| crystal | system | theory | remark | activation energy from the adsorbed state [eV] | transition state energy with respect to the separated reactants [eV] | reverse reaction barrier [eV] | largest cumulative energy rise between any state and a later one on the reaction pathway [eV] |
|---|---|---|---|---|---|---|---|
| (2×1) Si(100) with H on every dimer atom, one each | etch step H2O2(g) → H2O (near the surface, with no covalent bond to it) + O (on its neighbour Ge and a further Si), with the surface's Ge-Si parted (the first reaction of H2O2 near the Si-Ge back bond of (*Ge)(*Si)(*SiH)SiH; Ge in place of one of the site's Si neighbours), 1.18 nm² supercell | HSE06-D3(BJ)//r2SCAN+rVV10 with a ωB97M-V cluster correction | r2SCAN+rVV10 missed its lab check on barriers; another bond may react more easily | 1.35 | 1.09 | 5.34 | 1.35 |